Simulation summary

We ran PET-MAD-S 1.6 (machine-learned potential) on TiPtSi2 (Pmmm) (remark: doubtful: it relaxed to a cell whose proportions differ from the given one's by over 8%) and found that its Hill shear modulus is 52.78 GPa, its E_Hill is 143.3 GPa, its single-crystal elastic constant C11 is 218.7 GPa, its single-crystal elastic constant C12 is 139.7 GPa, its single-crystal elastic constant C13 is 128.9 GPa and its single-crystal elastic constant C33 is 275.7 GPa. When TaVB4 (Pmma) is calculated with r²SCAN+rVV10, the formation energy per atom is -0.72 eV/atom. When WTaPd4 (P4/mmm) is calculated with WC, the electronic DOS in a window of about ±0.2 eV centered on the Fermi energy is 0.748 states/eV per atom. When Sr4PSbICl (P1) is calculated with DFT-HSE06 (remark: doubtful: it includes the strain energy of another functional's geometry), the energy relative to the P2/m ordering is 5.068 meV/atom.